compound  system  method  remark  result
bare α-quartz SiO2(0001), closed by siloxane bridges  band of the symmetric C-H stretch of CH3 bonded to N (the lower in wavenumber of 2 such; 2 modes per cell) at the reacting site after the step Hf(NEtMe)4 → Hf(NEtMe)3* + NEtMe*, 1.4 nm² per periodic cell  r2SCAN+rVV10  not checked against measurements; the product may have lower forms  infrared intensity (per cell, field normal to the surface) 16 km/mol
Ge(110) slab with H atoms on the remaining surface sites  band of the bend of GeH bonded to two Ge (the lower in wavenumber of 2 such; one mode per cell) at the reacting site after the step GeH3* → GeH* + H2(g) (at two bonded surface atoms (Ge-GeH3 and Ge-H)), 1.4 nm² per periodic cell  rev-vdW-DF2  not checked against measurements; the product may have lower forms  infrared intensity (per cell, field normal to the surface) 0.0 km/mol
β-Si3N4(0001) with 6.0 NH2 and 6.0 NH per nm²  band of the antisymmetric C-H stretch of CH3 bonded to O (5 modes per cell) at the reacting site after the step N-H* + Hf(OMe)4 → N-Hf(OMe)3* + MeOH, 1.5 nm² cell  rev-vdW-DF2  not checked against measurements; the product may have lower forms  infrared intensity (per cell, field normal to the surface) 46 km/mol
otherwise H-covered Si(001)-2×1, with its top layer of Ge  band of the rock of BH2 bonded to two Ge (mixed with the twist of BH2 bonded to two Ge; one mode per cell) at the reacting site after the step B2H6(g) → BH3* + BH3(g) (at the two atoms of one dimer (bare Ge and bare Ge)), 2.4 nm² per periodic cell  PBEsol  not checked against measurements; the product may have lower forms; rough, from few k-points  infrared intensity (per cell, summed over both in-plane directions) 170 km/mol
clean GaN(0001)-2×2 with Ga adatoms  band of the wag of H bonded to two Ga (mixed with the bend of GaH bonded to three N; one mode per cell) at the reacting site after the step H2(g) → H* + H* (at an adatom and the nearest rest atom (bare Ga and bare Ga)), 1.0 nm² per periodic cell  r2SCAN+rVV10  not checked against measurements; the product may have lower forms; less sure, as it couples to atoms that were held  infrared intensity (per cell, field normal to the surface) 0.0 km/mol
hydroxylated monoclinic HfO₂(-111) with terminal and bridging OH densities of 2.3 and 2.3 nm⁻² respectively  band of the skeletal bend at C bonded to Mo and O (mixed with the skeletal bend at Mo bonded to five C and O; skeletal bend at O bonded to C and Hf; the highest in wavenumber of 3 such; 2 modes per cell) at the reacting site after the step Mo(CO)6 → Mo(CO)5* + CO, 1.3 nm² per periodic cell  PBEsol  not checked against measurements; the product may have lower forms; rough, from few k-points  infrared intensity (per cell, summed over both in-plane directions) 36 km/mol
(NH₂ + H)/AlN(10-10) at full coverage (one NH₂ atop each surface Al, one H atop each surface N)  band of the wag of NH2 bonded to Al (3 modes per cell) at the reacting site after the step N-H* + MoO2Cl2 → N-MoO2Cl* + HCl, 0.9 nm² per periodic cell  rev-vdW-DF2  not checked against measurements; the product may have lower forms; less sure, as it couples to atoms that were held  infrared intensity (per cell, field normal to the surface) 11 km/mol
hydroxylated α-Al₂O₃(0001) (15.3 bridging OH/nm²)  band of the antisymmetric Mo-F stretch of F bonded to Mo (mixed with the skeletal bend at Al bonded to six O; one mode per cell) at the reacting site after the step O-H* + O-MoF5* → (O)2MoF4* + HF (earlier: MoF6 binds at O-H and loses F as HF), 1.4 nm² per periodic cell  PBEsol  not checked against measurements; the product may have lower forms; less sure, as it couples to atoms that were held; rough, from few k-points  infrared intensity (per cell, summed over both in-plane directions) 50 km/mol